Task: estimate the PBEsol ΔSCF on r2SCAN+rVV10 geometries result for a surface Ga atom (bonded to 3 N, and to Ru of the adsorbate; 0.3 Å above the adsorbate-free surface's top heavy atom) beside intact adsorbed RuCp2 on bare (10-10) face of GaN (adsorbed at an areal density of 1.01/nm²) (remark: its lab check passed, but had no case like this; partly dissociated, with a bond stretched by over 18%).
Answer: Ga 2p3/2 core-level shift with respect to the substrate line -0.24 eV